Relaxed structures from a DFT study of these cases:
- triangular 15-atom Ir islands on the (111) surface of Ir (Fm-3m); unreconstructed, one layer high on the crystal's own sites, 6×6 cell, one bounded by A steps (square microfacets) and one by B steps (triangular microfacets)
- a triangular 15-atom Ir island on the (111) surface of Ir (Fm-3m); unreconstructed, one layer high on the crystal's own sites, 6×6 cell

They can include metastable forms, forms that only their symmetry keeps from distorting, and reference structures, such as a clean host or a free molecule. Many lattices were held, and may come from another functional.

A slab (159 Ir atoms), relaxed in PBEsol with the first 72 atoms held:
159
Lattice="16.2722 0 0 8.1361 14.0922 0 0 0 20.6" pbc="T T F"
Ir 0 0 5.478
Ir 2.712 0 5.478
Ir 5.424 0 5.478
Ir 8.136 0 5.478
Ir 10.848 0 5.478
Ir 13.56 0 5.478
Ir 1.356 2.349 5.478
Ir 4.068 2.349 5.478
Ir 6.78 2.349 5.478
Ir 9.492 2.349 5.478
Ir 12.204 2.349 5.478
Ir 14.916 2.349 5.478
Ir 2.712 4.697 5.478
Ir 5.424 4.697 5.478
Ir 8.136 4.697 5.478
Ir 10.848 4.697 5.478
Ir 13.56 4.697 5.478
Ir 16.272 4.697 5.478
Ir 4.068 7.046 5.478
Ir 6.78 7.046 5.478
Ir 9.492 7.046 5.478
Ir 12.204 7.046 5.478
Ir 14.916 7.046 5.478
Ir 17.628 7.046 5.478
Ir 5.424 9.395 5.478
Ir 8.136 9.395 5.478
Ir 10.848 9.395 5.478
Ir 13.56 9.395 5.478
Ir 16.272 9.395 5.478
Ir 18.984 9.395 5.478
Ir 6.78 11.743 5.478
Ir 9.492 11.743 5.478
Ir 12.204 11.743 5.478
Ir 14.916 11.743 5.478
Ir 17.628 11.743 5.478
Ir 20.34 11.743 5.478
Ir 1.356 0.783 7.693
Ir 4.068 0.783 7.693
Ir 6.78 0.783 7.693
Ir 9.492 0.783 7.693
Ir 12.204 0.783 7.693
Ir 14.916 0.783 7.693
Ir 2.712 3.132 7.693
Ir 5.424 3.132 7.693
Ir 8.136 3.132 7.693
Ir 10.848 3.132 7.693
Ir 13.56 3.132 7.693
Ir 16.272 3.132 7.693
Ir 4.068 5.48 7.693
Ir 6.78 5.48 7.693
Ir 9.492 5.48 7.693
Ir 12.204 5.48 7.693
Ir 14.916 5.48 7.693
Ir 17.628 5.48 7.693
Ir 5.424 7.829 7.693
Ir 8.136 7.829 7.693
Ir 10.848 7.829 7.693
Ir 13.56 7.829 7.693
Ir 16.272 7.829 7.693
Ir 18.984 7.829 7.693
Ir 6.78 10.178 7.693
Ir 9.492 10.178 7.693
Ir 12.204 10.178 7.693
Ir 14.916 10.178 7.693
Ir 17.628 10.178 7.693
Ir 20.34 10.178 7.693
Ir 8.136 12.526 7.693
Ir 10.848 12.526 7.693
Ir 13.56 12.526 7.693
Ir 16.272 12.526 7.693
Ir 18.984 12.526 7.693
Ir 21.696 12.526 7.693
Ir 2.712 1.566 9.902
Ir 5.424 1.566 9.902
Ir 8.134 1.569 9.892
Ir 10.846 1.573 9.884
Ir 13.562 1.573 9.884
Ir 16.274 1.569 9.892
Ir 4.068 3.914 9.902
Ir 6.77 3.909 9.89
Ir 9.489 3.906 9.874
Ir 12.204 3.905 9.867
Ir 14.919 3.906 9.874
Ir 17.638 3.909 9.89
Ir 5.426 6.26 9.892
Ir 8.127 6.265 9.874
Ir 10.844 6.261 9.871
Ir 13.564 6.261 9.871
Ir 16.281 6.265 9.874
Ir 18.982 6.26 9.892
Ir 6.785 8.607 9.884
Ir 9.484 8.616 9.867
Ir 12.204 8.616 9.871
Ir 14.924 8.616 9.867
Ir 17.623 8.607 9.884
Ir 20.34 8.606 9.886
Ir 8.143 10.959 9.884
Ir 10.842 10.968 9.874
Ir 13.566 10.968 9.874
Ir 16.265 10.959 9.884
Ir 18.981 10.959 9.865
Ir 21.699 10.959 9.865
Ir 9.496 13.309 9.892
Ir 12.204 13.32 9.89
Ir 14.912 13.309 9.892
Ir 17.623 13.312 9.886
Ir 20.34 13.313 9.865
Ir 23.057 13.312 9.886
Ir 0.014 0.008 12.045
Ir 8.122 0.008 12.045
Ir 10.871 0.028 12.035
Ir 13.537 0.028 12.035
Ir 8.138 4.699 12.041
Ir 10.852 4.696 12.042
Ir 13.556 4.696 12.042
Ir 16.27 4.699 12.041
Ir 4.068 7.03 12.045
Ir 12.204 7.046 12.04
Ir 9.492 7.05 12.042
Ir 14.916 7.05 12.042
Ir 5.46 9.401 12.035
Ir 10.845 9.392 12.042
Ir 13.564 9.392 12.042
Ir 18.949 9.401 12.035
Ir 6.793 11.71 12.035
Ir 12.204 11.741 12.041
Ir 17.615 11.71 12.035
Ir 20.34 11.743 12.022
Ir 2.746 0.002 12.133
Ir 5.39 0.002 12.133
Ir 4.068 2.349 12.097
Ir 1.375 2.378 12.133
Ir 6.761 2.378 12.133
Ir 9.5 2.396 12.132
Ir 12.204 2.395 12.142
Ir 14.908 2.396 12.132
Ir 2.697 4.667 12.133
Ir 5.44 4.667 12.133
Ir 6.825 7.029 12.132
Ir 17.583 7.029 12.132
Ir 8.177 9.371 12.142
Ir 16.232 9.371 12.142
Ir 9.529 11.713 12.132
Ir 14.879 11.713 12.132
Ir 1.205 0.696 14.158
Ir 6.931 0.696 14.158
Ir 9.531 0.69 14.161
Ir 12.204 0.675 14.181
Ir 14.877 0.69 14.161
Ir 4.068 5.654 14.158
Ir 5.363 7.909 14.161
Ir 19.045 7.909 14.161
Ir 6.687 10.232 14.181
Ir 17.722 10.232 14.181
Ir 20.34 10.21 14.215
Ir 8.036 12.539 14.161
Ir 16.372 12.539 14.161
Ir 19.012 12.51 14.215
Ir 21.669 12.51 14.215

A slab (159 Ir atoms), relaxed in PBEsol with the first 72 atoms held:
159
Lattice="16.2722 0 0 8.1361 14.0922 0 0 0 20.6" pbc="T T F"
Ir 0 0 5.478
Ir 2.712 0 5.478
Ir 5.424 0 5.478
Ir 8.136 0 5.478
Ir 10.848 0 5.478
Ir 13.56 0 5.478
Ir 1.356 2.349 5.478
Ir 4.068 2.349 5.478
Ir 6.78 2.349 5.478
Ir 9.492 2.349 5.478
Ir 12.204 2.349 5.478
Ir 14.916 2.349 5.478
Ir 2.712 4.697 5.478
Ir 5.424 4.697 5.478
Ir 8.136 4.697 5.478
Ir 10.848 4.697 5.478
Ir 13.56 4.697 5.478
Ir 16.272 4.697 5.478
Ir 4.068 7.046 5.478
Ir 6.78 7.046 5.478
Ir 9.492 7.046 5.478
Ir 12.204 7.046 5.478
Ir 14.916 7.046 5.478
Ir 17.628 7.046 5.478
Ir 5.424 9.395 5.478
Ir 8.136 9.395 5.478
Ir 10.848 9.395 5.478
Ir 13.56 9.395 5.478
Ir 16.272 9.395 5.478
Ir 18.984 9.395 5.478
Ir 6.78 11.743 5.478
Ir 9.492 11.743 5.478
Ir 12.204 11.743 5.478
Ir 14.916 11.743 5.478
Ir 17.628 11.743 5.478
Ir 20.34 11.743 5.478
Ir 1.356 0.783 7.693
Ir 4.068 0.783 7.693
Ir 6.78 0.783 7.693
Ir 9.492 0.783 7.693
Ir 12.204 0.783 7.693
Ir 14.916 0.783 7.693
Ir 2.712 3.132 7.693
Ir 5.424 3.132 7.693
Ir 8.136 3.132 7.693
Ir 10.848 3.132 7.693
Ir 13.56 3.132 7.693
Ir 16.272 3.132 7.693
Ir 4.068 5.48 7.693
Ir 6.78 5.48 7.693
Ir 9.492 5.48 7.693
Ir 12.204 5.48 7.693
Ir 14.916 5.48 7.693
Ir 17.628 5.48 7.693
Ir 5.424 7.829 7.693
Ir 8.136 7.829 7.693
Ir 10.848 7.829 7.693
Ir 13.56 7.829 7.693
Ir 16.272 7.829 7.693
Ir 18.984 7.829 7.693
Ir 6.78 10.178 7.693
Ir 9.492 10.178 7.693
Ir 12.204 10.178 7.693
Ir 14.916 10.178 7.693
Ir 17.628 10.178 7.693
Ir 20.34 10.178 7.693
Ir 8.136 12.526 7.693
Ir 10.848 12.526 7.693
Ir 13.56 12.526 7.693
Ir 16.272 12.526 7.693
Ir 18.984 12.526 7.693
Ir 21.696 12.526 7.693
Ir 2.715 1.567 9.889
Ir 5.419 1.564 9.886
Ir 8.141 1.564 9.886
Ir 10.845 1.567 9.889
Ir 13.553 1.564 9.89
Ir 16.279 1.564 9.89
Ir 4.064 3.911 9.886
Ir 6.78 3.914 9.902
Ir 9.496 3.911 9.886
Ir 12.196 3.911 9.892
Ir 14.916 3.909 9.877
Ir 17.636 3.911 9.892
Ir 5.425 6.268 9.886
Ir 8.135 6.268 9.886
Ir 10.845 6.261 9.874
Ir 13.559 6.262 9.861
Ir 16.273 6.262 9.861
Ir 18.988 6.261 9.874
Ir 6.78 8.609 9.889
Ir 9.485 8.607 9.892
Ir 12.203 8.612 9.861
Ir 14.916 8.612 9.868
Ir 17.63 8.612 9.861
Ir 20.348 8.607 9.892
Ir 8.131 10.955 9.89
Ir 10.844 10.963 9.877
Ir 13.56 10.962 9.861
Ir 16.273 10.962 9.861
Ir 18.989 10.963 9.877
Ir 21.701 10.955 9.89
Ir 9.494 13.316 9.89
Ir 12.205 13.318 9.892
Ir 14.916 13.313 9.874
Ir 17.628 13.318 9.892
Ir 20.338 13.316 9.89
Ir 23.052 13.309 9.898
Ir 6.78 2.337 12.034
Ir 4.076 2.353 12.044
Ir 9.485 2.353 12.044
Ir 5.414 4.703 12.034
Ir 8.146 4.703 12.034
Ir 13.578 4.726 12.043
Ir 16.254 4.726 12.043
Ir 6.78 7.037 12.044
Ir 14.916 7.046 12.04
Ir 12.239 7.066 12.043
Ir 17.594 7.066 12.043
Ir 10.882 9.396 12.043
Ir 13.56 9.395 12.04
Ir 16.273 9.395 12.04
Ir 18.95 9.396 12.043
Ir 12.22 11.713 12.043
Ir 14.916 11.704 12.043
Ir 17.613 11.713 12.043
Ir 0.005 0.003 12.141
Ir 13.555 0.003 12.141
Ir 12.271 2.415 12.132
Ir 14.916 2.354 12.059
Ir 17.562 2.415 12.132
Ir 10.908 4.757 12.131
Ir 18.924 4.757 12.131
Ir 9.573 7.069 12.131
Ir 20.259 7.069 12.131
Ir 8.227 9.419 12.132
Ir 21.605 9.419 12.132
Ir 6.78 11.738 12.141
Ir 9.497 11.741 12.059
Ir 20.336 11.741 12.059
Ir 10.873 14.001 12.132
Ir 13.581 14.01 12.131
Ir 16.251 14.01 12.131
Ir 18.96 14.001 12.132
Ir 1.54 0.889 14.15
Ir 12.02 0.889 14.15
Ir 6.78 9.965 14.15
Ir 4.122 0.88 14.175
Ir 6.78 0.891 14.185
Ir 9.438 0.88 14.175
Ir 2.823 3.13 14.175
Ir 10.738 3.13 14.175
Ir 5.458 3.151 14.224
Ir 8.102 3.151 14.224
Ir 4.161 5.426 14.185
Ir 6.78 5.441 14.224
Ir 9.399 5.426 14.185
Ir 5.481 7.734 14.175
Ir 8.079 7.734 14.175
